Simulation summary

NaPu(PO4)2 (C2/m) by r2SCAN+U => occupation n_6d per Pu atom 1.5, centroid of the occupied Pu 6d PDOS (E_VBM = 0) -4.51 eV, occupation n_5f per Pu atom 4.6, centroid of the occupied Pu 5f PDOS (E_VBM = 0) -2.40 eV, occupation n_3p per P atom 1.0, centroid of the occupied P 3p PDOS (E_VBM = 0) -5.03 eV